Computed values

formula	symmetry	method	result	experimental value
hexagonal-diamond Ge	P6_3/mmc	HSE06+SOC	undoped Seebeck coefficient at 300 K -197 μV K⁻¹; undoped Seebeck coefficient at 600 K -194 μV K⁻¹; undoped Seebeck coefficient at 900 K -193 μV K⁻¹	-
K	Im-3m	revTPSS	K_0 3 GPa	bulk modulus = 3.2 GPa (isothermal)